Computed values

1. substrate-free HfO₂ film with a thickness of 5 cation layers, cut parallel to the (100) plane of the polar Pca21 crystal, polar axis c, bare: PBEsol on r2SCAN+rVV10 geometries (remark: not checked against measurements) γ_surf (mean of both faces) 1.62 J/m², excess energy over the monoclinic bulk crystal (space group P21/c) 570.9 meV per cation, ΔE_bulk of the parent phase relative to the m-phase (P21/c) 60.0 meV per cation, vacuum-level difference ΔE_vac between the two sides (absolute value) 0.01 eV
2. a free-standing (11-20) film of 5 cation layers cut from wurtzite (P63mc) AlN, bare: LDA on r2SCAN+rVV10 geometries (remark: not checked against measurements) γ_surf (mean of both faces) 2.59 J/m², total energy minus that of bulk wurtzite (B4, P63mc) 862.1 meV per cation, vacuum-level difference ΔE_vac between the two sides (absolute value) 0.00 eV
3. a free-standing (001) film of 5 cation layers cut from anatase (I41/amd) TiO2, bare: r2SCAN+rVV10 (remark: not checked against measurements) γ_surf (mean of both faces) 1.36 J/m², vacuum-level difference ΔE_vac between the two sides (absolute value) 0.00 eV
4. free-standing (001) slab of tetragonal (P42/nmc) ZrO₂ with 6 cation layers, indexed on a 3.6 × 3.6 × 5.2 Å cell, 2×1 cell, bare: r2SCAN+rVV10 (remark: not checked against measurements) γ_surf (mean of both faces) 1.65 J/m², excess energy over the monoclinic bulk crystal (space group P21/c) 503.9 meV per cation, ΔE_bulk of the parent phase relative to the m-phase (P21/c) 60.9 meV per cation, vacuum-level difference ΔE_vac between the two sides (absolute value) 0.00 eV
5. isolated slab with 5 metal-atom layers built from bulk P21/c Hf₀.₅Zr₀.₅O₂ in the (111) orientation, Hf and Zr in alternate planes, 2×1 cell, bare: PBEsol on r2SCAN+rVV10 geometries (remark: not checked against measurements) γ_surf (mean of both faces) 1.34 J/m², excess energy over the monoclinic bulk crystal (space group P21/c) 409.6 meV per cation, vacuum-level difference ΔE_vac between the two sides (absolute value) 0.00 eV
6. CuAl (C2/m), (111) surface, outer planes as cut: Cu2/Al/Al/Cu at depths of 0.0/0.3/0.4/1.1 Å, axes: 12.1 × 4.1 × 6.9 Å: RPBE//rev-vdW-DF2 (remark: not checked against measurements) γ_surf (at mid-range chemical potentials) 1.46 J/m²
7. a free-standing (11-20) film of 6 cation layers cut from α (corundum, R-3c) Al2O3, indexed on a 4.8 × 4.8 × 13.0 Å cell, with 2 × (O replaced by 2 F) on each face per 36 Å² cell: r2SCAN on r2SCAN+rVV10 geometries (remark: not checked against measurements) γ_surf (mean of both faces, relative to the crystal and free HF and H2O at 0 K) -0.10 J/m², energy relative to the bulk α (corundum, R-3c) phase and free HF and H2O at 0 K -18.2 meV per cation, ΔE_rxn per O exchanged for 2 F (clean-slab reference, HF consumed, H₂O formed, negative if favored) -2.650 eV, vacuum-level difference ΔE_vac between the two sides (absolute value) 0.00 eV
8. Ni₂Si (Pnma, orthorhombic), (001) slab, outer planes as cut: Ni/Ni/Si/Ni at depths of 0.0/0.9/1.2/1.9 Å, axes: 5.0 × 3.7 × 7.0 Å: RPBE//rev-vdW-DF2 (remark: not checked against measurements) γ_surf (at mid-range chemical potentials) 2.19 J/m²